Q: What does r2SCAN+rVV10 give for diffusion of the pair of substitutional S and a vacancy on Si sites along the coincidence interface of C54 TiSi2(001) with two sheets of graphene (matched at 1:4 surface cells, rotated by 0.1°, graphene strained by -2.8% and -3.4%, with a the shortest axis and c the longest) (remark: the same calculation in r2SCAN missed its lab check; an idealized interface)?
A: The defect segregation energy, E_seg, from the TiSi2 bulk to the boundary (negative for attraction) is -3.03 eV.

Q: What does RPBE//rev-vdW-DF2 give for the elementary step cyclo[C(CH3)CH2CH2CH2CH2]* → cyclo[C(CH3)CH2CH2CH2CH]* + H* on the Rh(100) surface (remark: not checked against measurements)?
A: The reaction energy E_rxn, non-interacting separate adsorbates is -0.39 eV.

Q: What does PBEsol on r2SCAN geometries give for Pt dissolved in dinickel silicide [Pnma] (rich limits set by the pure elements or spontaneous vacancies, ignoring other compounds) (remark: not checked against measurements; this route is in doubt)?
A: The equilibrium activation energy for diffusion by the interstitial mechanism, relative to its most stable site (Ni-rich limit) is 4.43 eV and the equilibrium activation energy for diffusion by the interstitial mechanism, relative to its most stable site (Si-rich limit) is 5.36 eV.

Q: What does r2SCAN give for a Ga atom (bonded to 4 O; 3.87 Å from the defect) at an O vacancy (charge 0; the missing O was bonded to 3 Ga; nearest metals Ga at 1.5 Å, Ga at 1.6 Å, Ga at 2.8 Å, Ga at 3.1 Å and Ga at 3.7 Å) in amorphous Ga-Zn-O with Ga:Zn = 5:1 (remark: such values missed their lab check; a learned potential made the glass)?
A: The ⁷¹Ga QCC (C_Q) is -34.2 MHz and the EFG asymmetry parameter η is 0.28.

Task: estimate the B3LYP-D4/C-PCM with no outer waters result for Hf(C4H3O5)(OH)3²⁻ (aq) (distorted octahedral, singlet, ligand bound by 1 alcohol O and 2 carboxyl O; ligand, in any protonation state: L-malate).
Answer: highest vibrational wavenumber in the harmonic approximation 3849 1/cm

Q: What does r2SCAN give for an O atom (bonded to 1 In, 1 Ga and 2 Zn; 3.38 Å from the defect) at an O vacancy holding one H (charge -1; as H on metal; the missing O was bonded to 1 In, 1 Ga and 1 Zn; nearest metals Ga at 1.6 Å, Zn at 1.7 Å, In at 2.5 Å, Zn at 3.2 Å and Ga at 3.2 Å) in amorphous In-Ga-Zn oxide (In:Ga:Zn = 1:2:1) (remark: not checked against measurements; a learned potential made the glass; metals trap two of the electrons, and in HSE06 such forms are almost never as stable as charge +1; without the cell's charged background, about 0.2 eV higher per unit of positive charge; with the core hole its sign may differ)?
A: The initial-state O 1s core-level shift (CLS) from the mean O binding energy in the defect-free film is 0.28 eV and the initial-state O 1s core-level binding energy shift relative to the same atom in the defect-free structure is 0.11 eV.

Q: What does r2SCAN+rVV10 give for the reaction Ge2H5* + H* → GeH2* + GeH4(g) (elimination from an adsorbed fragment; the group's GeH3 leaves with the other site's H, and its Ge atom bonds to that site) at two bonded surface atoms (Si-Ge2H5 and Si-H) on otherwise H-passivated Si(110) surface (1.25 nm² cell) (remark: the saddle covers only part of the step)?
A: The TS bond length of the new Ge-H bond is 1.61 angstrom, the TS bond length of the new Ge-Si bond is 3.18 angstrom, the Ge-Ge distance at the transition state (a bond that the reaction breaks) is 3.59 Å and the saddle-point distance R(Si···H) of the bond broken in the reaction is 1.89 angstrom.

Q: What does rev-vdW-DF2 give for the band of the rock of CH3 bonded to N (mixed with the bend of OH bonded to Si; the higher in wavenumber of 2 such; one mode per cell) at the reacting site after the step O-HfCl3* + MeNH2 → O-HfCl2(NHMe)* + HCl (earlier: HfCl4 binds at O-H and loses Cl as HCl) on α-cristobalite SiO2(101) with 4.9 single silanols per nm² (1.6 nm² cell) (remark: not checked against measurements; the product may have lower forms)?
A: The infrared intensity per cell for polarization perpendicular to the surface is 0.0 km/mol.

Task: estimate the r2SCAN-D4//ωB97X-D3(BJ) result for the gas-phase ligand exchange Ti(N(CH3)2)3Cp + SiH2Cl2 → Ti(N(CH3)2)2CpCl + SiH2ClN(CH3)2 (remark: not checked against measurements).
Answer: H(products) − H(reactants) at 298 K -83.8 kJ/mol

Q: What does LC-ωPBE-D3(BJ)/SMD//B3LYP-D4 give for aqueous-phase rupture of the Ti–N linkage in Ti(OH)3-NH2, a molecular model of surface-oxidised titanium nitride, by HF together with H3O⁺ (3 further explicit waters, etchant at 1 mol/L, its parts already together, a path on which the metal first binds the new group) (remark: this method missed its lab check; includes the metal's uptake of water; the metal may hold too few waters)?
A: The Gibbs free energy change from the separated reactants to the product complex at 25 °C is -93.4 kJ/mol.

Task: estimate the r2SCAN+rVV10 on rev-vdW-DF2 geometries result for an ordered monolayer of the silanetriol C12H28O3Si (O-H* + R-Si(OH)3 → O-Si(OH)2R* + H2O, R = dodecyl) on hydroxylated α-Al2O3(1-102) surface, 4.1 terminal OH groups and 4.1 bridging OH groups per nm² (4.11 molecules per nm², 1 per cell) (remark: this kind of calculation missed its lab check; such changes were mostly too negative; the silanes aren't cross-linked; protons moved, so the layer isn't quite the equation's product).
Answer: coating-induced vacuum level shift without band bending 1.10 eV

Q: What does r2SCAN on r2SCAN+rVV10 geometries give for the reaction S-S + H2 → S-H + H-S of one molecule with one S-S bond in amorphous GeS2 network (lowest found in a search over such bonds) (remark: the same calculation in r2SCAN+rVV10 missed its lab check on reaction energies; a learned potential made the glass)?
A: The energy change on reaction, starting from the free gas and the gas-free glass (negative when favoured) is -1.12 eV.

Q: What does PBEsol give for a single Co adatom on Ru(10-10)?
A: The nearest-neighbour distance to Ru at the preferred adsorption site is 2.42 angstrom, the z_ad − z_top(clean) at the lowest-energy site is 1.33 angstrom, the QTAIM (Bader) charge at the minimum-energy site is 0.14 e and the magnitude of the adatom's Hirshfeld magnetic moment (spin only) at the lowest-energy site is 1.67 μB.

Task: estimate the RPBE//rev-vdW-DF2 result for the reaction Co(EtCp)2(g) + 14 H2O2(g) → Co(s) + 14 CO2(g) + 23 H2(g) (remark: this method missed its lab check, putting depositions too far uphill).
Answer: ΔE_el for the reaction -37.18 eV, thermodynamic driving force as ΔG of reaction at 200 °C, each gas at 1 bar -53.76 eV, thermodynamic driving force as ΔG of reaction at 300 °C, each gas at 1 bar -56.31 eV and thermodynamic driving force as ΔG of reaction at 400 °C, each gas at 1 bar -58.89 eV

Task: estimate the HSE06 on r2SCAN+rVV10 geometries result for Ce-doped m-HfO2 (P21/c), 6.25 cat% Ce (clamped to the polar phase's (001) plane at +3% biaxial strain, in its own lowest orientation, one quasi-random Hf30Ce2O64 cell) (remark: not checked against measurements).
Answer: highest occupied level relative to that of the polar Pca2_1 film, aligned at the anions 0.04 eV and CBM relative to the polar Pca21 film's CBM, anion-aligned 0.28 eV

Q: What does RPBE on r2SCAN geometries give for titanium on the aluminum site in Ta2AlC [P63/mmc] (remark: not checked against measurements)?
A: The dissolution energy of Ti with elemental bulk Ti and Al as reference states is 0.46 eV.

Q: What does TASK give for an O vacancy near the SiO2 interface on the polar faces of 4H-SiC (model 3) (1.1 Å into the amorphous SiO2 from interface 1, the Si face, (0001), of 4H-SiC against SiO2, at a site bonded to 2 Si) (remark: one site in one model; the same calculation in HSE06 missed its lab check)?
A: The spacing of the (q/q−1) and (q+1/q) charge transition levels, U_eff = ε(q/q−1) − ε(q+1/q), at q = +1 is -0.15 eV and the spacing of the (q/q−1) and (q+1/q) charge transition levels, U_eff = ε(q/q−1) − ε(q+1/q), at q = 0 is 3.29 eV.

Task: estimate the HSE06 ΔSCF on r2SCAN+rVV10 geometries result for a C atom (in C2H3O2; bonded to 3 H and C) of reacted acetic acid (split into C2H3O2 (on In) and H (on O)) on bixbyite (Ia-3) In2O3 with a hydroxylated (111) face carrying bridging OH at an areal density of 3.4 nm⁻² (coverage 0.56 per nm²) (remark: other products may be lower).
Answer: C 1s core-level binding energy (CLBE, from the surface's pre-adsorption vacuum level, aligned to one measured peak) 290.05 eV

Q: What does HSE06 on r2SCAN+rVV10 geometries give for wurtzite GaN with 8.33% Zn and 8.33% Ti on the cation sublattice ((0001) film at +2% biaxial strain, one quasi-random Ga40Zn4Ti4N48 cell, uniform polarization reversal through the layered hexagonal structure) (remark: not checked against measurements)?
A: The ΔE_sw (switching barrier) is 381.1 meV per formula unit.

Q: What does detailed balance with unit sticking on optB88-vdW//rev-vdW-DF2 give for adsorbed cyclo-CH2CH2CH2CHCH on the (100) surface of iridium (remark: the same calculation in rev-vdW-DF2 missed its lab check on binding energies)?
A: The log10 k_des (s⁻¹) at 200 °C is -1.3, the log10 k_des (s⁻¹) at 300 °C is 2.1 and the log10 k_des (s⁻¹) at 400 °C is 4.4.

Q: What does r2SCAN give for vacancy-mediated copper diffusion in tantalum nitride [P-62m] (on Ta's site, paired with a vacancy of Ta)?
A: The QTAIM (Bader) net atomic charge of Cu at the saddle point is 0.45 e, the magnetic moment of Cu at the transition state is 0.02 μB, the transition-state relaxation volume is 3.7 Å³ and the shortest Cu–N separation in the transition-state geometry is 1.91 angstrom.

Q: What does rev-vdW-DF2 give for SiI3CH3(ads) → SiI2CH3(ads) + I(ads) on Si-terminated Mo5Si3(110) (remark: DFT didn't follow the whole path)?
A: The Si-I bond length in the transition state (breaking bond) is 2.72 angstrom, the rigid-slab imaginary frequency at the first-order saddle point, given as a positive number is 31 1/cm, the q_Bader(ads) at the TS is -0.10 e and the zero-point energy contribution to the forward activation barrier is -0.01 eV.

Task: estimate the PBEsol ΔSCF on r2SCAN+rVV10 geometries result for a C atom (in C7H11HfN; bonded to H, 2 C and Hf; one of 5 alike) of the adsorbed product of the step O-H* + O-Hf(C5H5)(NMe2)2* → (O)2Hf(C5H5)(NMe2)* + HNMe2 (earlier: HfCp(NMe2)3 binds at O-H and loses NMe2 as HNMe2) on OH-terminated m-HfO2(001) (7.6 bridging OH nm⁻²) (coverage 0.95 per nm²) (remark: not checked against measurements; the product may have lower forms).
Answer: C 1s binding energy shift relative to C bonded to H, 2 C and Hf in gas-phase HfCp(NMe2)3 -0.17 eV

Q: What does HSE06 ΔSCF on r2SCAN+rVV10 geometries give for an N atom (in C12H33N4Zr; bonded to H, 2 C and Zr; donating an H bond to O) of reacted Zr(NEtMe)4 (turned into C12H33N4Zr (with H from the slab, on O)) on β-Si3N4(0001) with 6.0 OH and 6.0 NH per nm² (coverage 0.67 per nm²) (remark: not checked against measurements; the surface is metastable, as it has a lower form; other products may be lower)?
A: The N 1s binding energy minus that of N bonded to 2 C and Zr in gas-phase Zr(NEtMe)4 is 2.88 eV.